At the PBEsol level, a La substitutional on Th (La(Th)) in PdSnTh in F-43m, cubic (substitution level 1/8) shows a substitution energy of 0.1 eV.

According to PBEsol, a Si substitutional on P (Si(P)) (site 1 of 3) in Ge3NaP3 in Pmc21, orthorhombic (substitution level 1/12) (remark: doubtful: it includes the strain energy of another functional's geometry) has a substitution energy of 1.3 eV.

According to MACE-MPA-0 (machine-learned potential), a Cl substitutional on S (Cl(S)) in cattierite (cobalt disulphide) (substitution level 1/16) has a substitution energy of 0.2 eV.

At the PBEsol level, a Ge substitutional on Ga (Ge(Ga)) (site 2 of 3) in GaInN2 in Cm, monoclinic (substitution level 1/9) shows a substitution energy of 1.1 eV.

According to PET-MAD-S 1.6 (machine-learned potential), a Sn substitutional on Al (Sn(Al)) (site 1 of 3) in Al2GaP3 in C222, orthorhombic (substitution level 1/8) has a substitution energy of 1.6 eV.

According to PBE, B substituting for C (site 4 of 5) in SnSi4C5 in R3m (1 in 15) has a substitution energy of 1.5 eV.

At the PET-OMat-S (machine-learned potential) level, a Pb substitutional on Al (Pb(Al)) in Al4MgS8Zn in I-4m2, tetragonal (substitution level 1/8) shows a substitution energy of 3.0 eV.

At the LAK level, B substituting for N (next to 3 Mo and 3 Nb) in Nb2MoN3 in P-6m2 (1 in 12) (remark: doubtful: it includes the strain energy of another functional's geometry) shows a substitution energy of 0.1 eV.

According to PBE, O substituting for N (next to 3 Al and 3 Y) in Y2ScAlN4 in R-3m (1 in 16) has a substitution energy of -3.1 eV.

At the BLYP level, Si substituting for P (next to 4 Ga) in Ga3AlP4 in P-4m2 (1 in 16) (remark: doubtful: it includes the strain energy of another functional's geometry) shows a substitution energy of 1.7 eV.

According to PBEsol, S substituting for N (next to 2 Al and 4 Ga) in Al2GaN3 in I4/mmm (1 in 15) has a substitution energy of 3.7 eV.

According to MACE-MPA-0 (machine-learned potential), a Nb substitutional on Ta (Nb(Ta)) in tantalum(III) nitride in P-6m2, hexagonal (-2.4% biaxial strain in the (0001) plane, 1/18 doping) has a substitution energy of 0.0 eV.

At the LDA level, a Sn substitutional on Si (Sn(Si)) in C54 titanium disilicide in Fddd, orthorhombic (+2.4% biaxial strain in the (001) plane, 1/24 doping) (remark: doubtful: it includes the strain energy of another functional's geometry) shows a substitution energy of 0.9 eV.

At the PBEsol level, a N substitutional on C (N(C)) (site 5 of 5) in C5Si in P3m1, trigonal (biaxially strained by +0.75% in the (0001) plane ({111} in cubic notation), substituted fraction 1/45) shows a substitution energy of 2.0 eV.

At the MACE-MPA-0+D3(BJ) (machine-learned potential) level, a Cl substitutional on O (Cl(O)) (site 2 of 4) in HfO8Ti2Zr in Cmm2, orthorhombic (substitution level 1/16) shows a substitution energy of 2.7 eV.

At the optB88-vdW level, a Te substitutional on S (Te(S)) in AuSTa5 in F-43m, cubic (substitution level 1/4) (remark: doubtful: it includes the strain energy of another functional's geometry) shows a substitution energy of 3.3 eV.

At the PBEsol level, Si at a substitutional site (Si(Sb)) in A7 elemental antimony (+1.5% biaxial strain in the (0001) plane, 1/32 doping) shows a substitution energy of 0.8 eV.

At the PBEsol level, a La substitutional on Ba (La(Ba)) in AcBa3 in P63/mmc, hexagonal (substitution level 1/18) shows a substitution energy of 0.3 eV.

According to rSCAN, a Sb substitutional on As (Sb(As)) (next to 4 Al) in Al4As6GaIn in P2, monoclinic (substitution level 1/12) (remark: doubtful: it includes the strain energy of another functional's geometry) has a substitution energy of 0.9 eV.

At the r2SCAN level, a Ca substitutional on Sc (Ca(Sc)) in wolframite-type scandium orthotantalate (substitution level 1/4) shows a substitution energy of 4.3 eV.

According to r2SCAN, a Sc substitutional on Hf (Sc(Hf)) in Hf2S7Sn2Te in Cm, monoclinic (substitution level 1/4) has a substitution energy of 0.3 eV.

According to PBE, a F substitutional on N (F(N)) in osbornite (titanium(III) nitride) (substitution level 1/16) (remark: doubtful: it includes the strain energy of another functional's geometry) has a substitution energy of -0.4 eV.

According to PBE, a Hg substitutional on Cu (Hg(Cu)) in stannite CuGaSe4Zn2 in I-42m, tetragonal (substitution level 1/4) (remark: doubtful: it includes the strain energy of another functional's geometry) has a substitution energy of 1.3 eV.

At the revTPSS level, a Ga substitutional on Si (Ga(Si)) in B20 ruthenium monosilicide (substitution level 1/16) (remark: doubtful: it includes the strain energy of another functional's geometry) shows a substitution energy of 0.8 eV.